Calculations on a two-dimensional structure of rhombohedral ScGeSbTe4 (R3m, rhombohedral) (1 monolayer) with rev-vdW-DF2 yield a ΔEf of -0.27 eV/atom.
With DFT (PBEsol), we obtain for TaVTe8 (P422) (remark: doubtful: it includes the strain energy of another functional's geometry) a ΔEf of -0.22 eV/atom.
Measurements on YN (Fm-3m) find a formation enthalpy of -71 kcal/mol (298 K). With PET-OMat-S (machine-learned potential), we obtain for rock-salt YN a ΔEf of -1.79 eV/atom.
Calculations on monoclinic Ta2Se5 (C2/m, monoclinic) with SCAN (remark: doubtful: it includes the strain energy of another functional's geometry) yield a ΔEf of -0.58 eV/atom.
Calculations on Al5P2As3 (Cm) with DFT (PBE) (remark: doubtful: it includes the strain energy of another functional's geometry) yield a ΔEf of -0.56 eV/atom.
Calculations on KNaF2 (R-3m) with DFT (PBE) (remark: doubtful: it includes the strain energy of another functional's geometry) yield a ΔEf of -2.66 eV/atom.
With PET-MAD-S 1.6+D3(BJ) (machine-learned potential), we obtain for rhombohedral Ti2Si3C5 (R3m, rhombohedral) a ΔEf of -0.25 eV/atom.
Calculations on GaAl4BAs6 (Cm) with PET-OMat-S (machine-learned potential) yield a ΔEf of -0.28 eV/atom.
Calculations on orthorhombic ordered Sn0.5Si0.5O2 (Cmmm, orthorhombic) with SevenNet-0 (machine-learned potential) yield a ΔEf of -2.04 eV/atom.
Calculations on a two-dimensional structure of BiSb3O2S4 with DFT (PBEsol) yield a ΔEf of -0.56 eV/atom.
Experiment gives Ta2O5 (β) a formation enthalpy of -489 kcal/mol (powder, 298.15 K, combustion bomb calorimetry). With DFT (PBE), we obtain for orthorhombic Ta2O5 (Cmmm, orthorhombic) (remark: doubtful: it includes the strain energy of another functional's geometry) a ΔEf of -2.85 eV/atom.
Calculations on rhombohedral InSbSeTe2 (R3m, rhombohedral) with rev-vdW-DF2 yield a ΔEf of -0.25 eV/atom.
With DFT (PBE), we obtain for MgZn3O4 (Amm2) a ΔEf of -1.72 eV/atom.
Calculations on orthorhombic Ta2NbWO8 (Pmmm, orthorhombic) with DFT (PBE) (remark: doubtful: it includes the strain energy of another functional's geometry) yield a ΔEf of -2.35 eV/atom.
With r2SCAN+rVV10, we obtain for monoclinic Ge4SOSeTe (Pm, monoclinic) a ΔEf of -0.33 eV/atom.
With SCAN, we obtain for hexagonal Al3BN4 (P-6m2, hexagonal) (remark: doubtful: it includes the strain energy of another functional's geometry) a ΔEf of -0.81 eV/atom.